DFT results

r2SCAN with semicore states predicts that an In atom (bonded to 6 O at 2.09 to 2.29 Å) in indium gallium oxide (amorphous, 1 In per 1 Ga) (sample 8, generated by quenching, no defect introduced) (remark: such values missed their lab check, which had only other elements; a learned potential made the glass) has a C_Q (e²qQ/h) of ¹¹⁵In of -148 MHz.

HSE06 on r2SCAN geometries predicts that an In atom (bonded to 6 O; 3.37 Å from the defect) at two interstitial H from a split H2 (charge 0; as one H on metal and a hydroxyl; the metals nearest to either H are In at 1.9 Å, In at 2.0 Å, In at 2.5 Å, In at 2.6 Å and In at 2.7 Å) in a-In–Ga–Zn–O with cation ratio In:Ga:Zn = 10:1:1 (remark: such values missed their lab check, which had only other elements; a learned potential made the glass) has a C_Q (e²qQ/h) of ¹¹⁵In of -94 MHz.

r2SCAN with semicore states gives an In atom (bonded to 5 O at 2.07 to 2.17 Å) (the higher in coupling of 2 such) in a-In–Ga–Zn–O with cation ratio In:Ga:Zn = 2:3:1 (sample 5, generated by quenching, no defect introduced) (remark: such values missed their lab check, which had only other elements; a learned potential made the glass) a C_Q (e²qQ/h) of ¹¹⁵In of 173 MHz.

LAK on r2SCAN geometries predicts that an In atom (bonded to 5 O at 2.06 to 2.18 Å) in indium zinc oxide (amorphous, 5 In per 1 Zn) (sample 6, generated by quenching, no defect introduced) (remark: such values missed their lab check, which had only other elements; a learned potential made the glass) has a C_Q (e²qQ/h) of ¹¹⁵In of 117 MHz.

r2SCAN with semicore states predicts that an In atom (bonded to 5 O at 2.10 to 2.18 Å) in indium zinc oxide (amorphous, 1 In per 2 Zn) (sample 4, generated by quenching, no defect introduced) (remark: such values missed their lab check, which had only other elements; a learned potential made the glass) has a C_Q (e²qQ/h) of ¹¹⁵In of 265 MHz.

r2SCAN gives an In atom (with a share of the trapped electrons; neighbours O at 2.08, 2.11, 2.13 and 2.28 Å; nearest metal In at 2.94 Å; 1.83 Å from the defect) at an O vacancy (charge 0; the missing O was bonded to 3 In; nearest metals In at 1.6 Å, In at 1.8 Å, In at 2.3 Å, Ga at 3.6 Å and In at 3.8 Å) in indium gallium oxide (amorphous, 3 In per 1 Ga) (remark: such values missed their lab check, which had only other elements; a learned potential made the glass; the sign means little, as η is near 1) a C_Q (e²qQ/h) of ¹¹⁵In of -116 MHz and a quadrupolar asymmetry parameter ηQ of 0.93.

LAK on r2SCAN geometries predicts that an In atom (bonded to 6 O; 3.63 Å from the defect) at interstitial H (charge -1; as H on metal; nearest metals Zn at 2.0 Å, In at 2.0 Å, Zn at 2.0 Å, Zn at 2.3 Å and Zn at 3.1 Å) in indium zinc oxide (amorphous, 2 In per 1 Zn) (remark: such values missed their lab check, which had only other elements; a learned potential made the glass; it may ionize in a larger cell; usually not the lowest form at this charge) has a C_Q (e²qQ/h) of ¹¹⁵In of -284 MHz.

HSE06 on r2SCAN geometries predicts that an In atom (bonded to 5 O; to 6 O without the defect; 2.91 Å from the defect) at interstitial H (charge -1; as a hydroxyl; nearest metals Zn at 2.5 Å, Ga at 2.7 Å, In at 2.7 Å, Zn at 2.7 Å and In at 2.9 Å) in amorphous In-Ga-Zn oxide (In:Ga:Zn = 3:1:1) (remark: such values missed their lab check, which had only other elements; a learned potential made the glass; it may ionize in a larger cell; metals trap two of the electrons, and in HSE06 such forms are almost never as stable as charge +1) has a C_Q (e²qQ/h) of ¹¹⁵In of -179 MHz.

LAK on r2SCAN geometries predicts that an In atom (bonded to 6 O; 2.69 Å from the defect) at interstitial H (charge +1; as a hydroxyl; nearest metals Ga at 2.3 Å, Ga at 2.6 Å, In at 2.7 Å, Zn at 3.2 Å and In at 3.2 Å) in a-In–Ga–Zn–O with cation ratio In:Ga:Zn = 4:1:1 (remark: such values missed their lab check, which had only other elements; a learned potential made the glass) has a C_Q (e²qQ/h) of ¹¹⁵In of 121 MHz.

HSE06 on r2SCAN geometries predicts that an In atom (bonded to 6 O; 3.89 Å from the defect) at an O vacancy with one H 2.6 Å away (charge -1; as H on metal; the missing O was bonded to 2 In and 2 Zn; the metals nearest to the vacant site are Zn at 1.6 Å, In at 1.9 Å, In at 2.1 Å, Zn at 2.5 Å and Zn at 3.5 Å) in a-In–Ga–Zn–O with cation ratio In:Ga:Zn = 2:1:1 (remark: such values missed their lab check, which had only other elements; a learned potential made the glass; metals trap two of the electrons, and in HSE06 such forms are almost never as stable as charge +1) has a C_Q (e²qQ/h) of ¹¹⁵In of 255 MHz.

LAK on r2SCAN geometries predicts that an In atom (with a share of the trapped electrons; neighbours O at 2.16, 2.17, 2.24, 2.26 and 2.57 Å; nearest metal In at 2.80 Å; 1.91 Å from the defect) at an O vacancy with one H 2.3 Å away (charge -1; as H on metal; the missing O was bonded to 3 In and 1 Ga; the metals nearest to the vacant site are In at 1.9 Å, In at 1.9 Å, Ga at 2.1 Å, In at 2.6 Å and Ga at 3.6 Å) in amorphous-phase InGaZnO4 (remark: such values missed their lab check, which had only other elements; a learned potential made the glass; it may ionize in a larger cell; metals trap two of the electrons, and in HSE06 such forms are almost never as stable as charge +1) has a C_Q (e²qQ/h) of ¹¹⁵In of -235 MHz and a quadrupolar asymmetry parameter ηQ of 0.29.

HSE06 on r2SCAN geometries predicts that an In atom (bonded to 6 O; 3.60 Å from the defect) at an O vacancy holding two H (charge 0; as two H on metals; the missing O was bonded to 2 In and 2 Zn; nearest metals Zn at 2.0 Å, In at 2.1 Å, Zn at 2.5 Å, In at 2.7 Å and In at 3.4 Å) in amorphous In-Zn oxide (In:Zn = 1:1) (remark: such values missed their lab check, which had only other elements; a learned potential made the glass; the structure isn't a minimum in HSE06) has a C_Q (e²qQ/h) of ¹¹⁵In of 213 MHz.

r2SCAN with semicore states predicts that an In atom (bonded to 5 O at 2.05 to 2.22 Å) in amorphous In-Ga-Zn oxide (In:Ga:Zn = 3:2:1) (defect-free, quenched sample 4) (remark: such values missed their lab check, which had only other elements; a learned potential made the glass) has a C_Q (e²qQ/h) of ¹¹⁵In of 252 MHz.

HSE06 on r2SCAN geometries gives an In atom (neighbours O at 2.09, 2.13, 2.16 and 2.19 Å; H at 1.84 Å; nearest metal In at 3.19 Å; 1.84 Å from the defect) at an O vacancy with one H 2.5 Å away (charge -1; as H on metal; the missing O was bonded to 3 In; the metals nearest to the vacant site are In at 1.7 Å, In at 2.0 Å, In at 2.5 Å, In at 3.3 Å and In at 4.0 Å) in amorphous-phase In2O3 (remark: such values missed their lab check, which had only other elements; a learned potential made the glass; it may ionize in a larger cell; metals trap two of the electrons, and in HSE06 such forms are almost never as stable as charge +1) a C_Q (e²qQ/h) of ¹¹⁵In of -147 MHz and a quadrupolar asymmetry parameter ηQ of 0.83.

r2SCAN with semicore states predicts that an In atom (bonded to 5 O at 2.04 to 2.22 Å) in a-In–Ga–Zn–O with cation ratio In:Ga:Zn = 1:4:1 (sample 3, generated by quenching, no defect introduced) (remark: such values missed their lab check, which had only other elements; a learned potential made the glass) has a C_Q (e²qQ/h) of ¹¹⁵In of 146 MHz.

r2SCAN gives an In atom (neighbours O at 2.07, 2.12 and 2.17 Å; H at 1.73 Å; nearest metal Zn at 3.23 Å; 1.73 Å from the defect) at an O vacancy holding one H (charge -1; as H on metal; the missing O was bonded to 3 In and 1 Zn; nearest metals Zn at 1.8 Å, In at 1.9 Å, Zn at 2.0 Å, In at 2.8 Å and In at 3.7 Å) in amorphous In-Zn oxide (In:Zn = 1:3) (remark: such values missed their lab check, which had only other elements; a learned potential made the glass; it may ionize in a larger cell; metals trap two of the electrons, and in HSE06 such forms are almost never as stable as charge +1; includes a lasting rearrangement of the glass) a C_Q (e²qQ/h) of ¹¹⁵In of 468 MHz and a quadrupolar asymmetry parameter ηQ of 0.83.

HSE06 on r2SCAN geometries predicts that an In atom (bonded to 6 O; 3.39 Å from the defect) at an O vacancy holding one H (charge -1; as H on metal; the missing O was bonded to 1 In and 2 Ga; nearest metals Ga at 1.8 Å, Ga at 2.0 Å, In at 2.4 Å, Ga at 2.8 Å and In at 3.1 Å) in indium gallium oxide (amorphous, 2 In per 1 Ga) (remark: such values missed their lab check, which had only other elements; a learned potential made the glass; it may ionize in a larger cell; metals trap two of the electrons, and in HSE06 such forms are almost never as stable as charge +1) has a C_Q (e²qQ/h) of ¹¹⁵In of 152 MHz.

HSE06 on r2SCAN geometries gives an In atom (bonded to 5 O; to 6 O without the defect; 2.28 Å from the defect) at an O vacancy (charge +2; the missing O was bonded to 2 In and 1 Zn; nearest metals Zn at 2.2 Å, In at 2.3 Å, In at 2.4 Å, Zn at 2.7 Å and In at 3.0 Å) in amorphous In-Ga-Zn oxide (In:Ga:Zn = 3:1:2) (remark: such values missed their lab check, which had only other elements; a learned potential made the glass; includes a lasting rearrangement of the glass; the sign means little, as η is near 1) a C_Q (e²qQ/h) of ¹¹⁵In of -155 MHz.

HSE06 on r2SCAN geometries predicts that an In atom (bonded to 6 O; 2.91 Å from the defect) at interstitial H (charge -1; as a hydroxyl; nearest metals Zn at 2.6 Å, In at 2.7 Å, Ga at 2.8 Å, In at 2.9 Å and In at 2.9 Å) in a-In–Ga–Zn–O with cation ratio In:Ga:Zn = 5:1:6 (remark: such values missed their lab check, which had only other elements; a learned potential made the glass; it may ionize in a larger cell; metals trap two of the electrons, and in HSE06 such forms are almost never as stable as charge +1) has a C_Q (e²qQ/h) of ¹¹⁵In of 205 MHz.

HSE06 on r2SCAN geometries predicts that an In atom (bonded to 6 O; 2.78 Å from the defect) at an O vacancy (charge +2; the missing O was bonded to 1 In, 2 Ga and 1 Zn; nearest metals In at 2.1 Å, Zn at 2.3 Å, Ga at 2.4 Å, Ga at 2.4 Å and In at 2.8 Å) in a-In–Ga–Zn–O with cation ratio In:Ga:Zn = 1:3:2 (remark: such values missed their lab check, which had only other elements; a learned potential made the glass) has a C_Q (e²qQ/h) of ¹¹⁵In of 320 MHz.

r2SCAN gives an In atom (bonded to 5 O; to 4 O without the defect; 3.64 Å from the defect) at an O vacancy holding two H (charge +2; as one H on metal and a hydroxyl; the missing O was bonded to 2 In and 2 Zn; nearest metals Zn at 1.8 Å, In at 2.4 Å, In at 2.4 Å, Zn at 2.8 Å and Zn at 3.6 Å) in indium zinc oxide (amorphous, 1 In per 5 Zn) (remark: such values missed their lab check, which had only other elements; a learned potential made the glass) a C_Q (e²qQ/h) of ¹¹⁵In of -231 MHz and a quadrupolar asymmetry parameter ηQ of 0.18.